DFT results

1. AlN (Fm-3m): HSE06 lattice thermal conductivity along the most conductive direction at 300 K from the Boltzmann transport equation with HSE06 80.67 W/m·K
2. C-type La$_2$O$_3$, temperature: 300: HSE06 lattice thermal conductivity along the most conductive direction at 300 K from the Boltzmann transport equation with HSE06 6.43 W/m·K, average isotopically pure lattice thermal conductivity at 300 K (BTE, HSE06) 6.44 W/m·K, four-phonon scattering fraction for heat-carrying phonons at 300 K (BTE, HSE06) 2.8 %, mean free path above which phonons carry half of the heat at 300 K (Boltzmann transport, HSE06) 98.8 nm, 300 K lattice thermal conductivity (LTC) along a from the Peierls–Boltzmann equation using HSE06 6.43 W/m·K, HSE06 phonon thermal conductivity in the b direction at 300 K from Boltzmann transport theory 6.43 W/m·K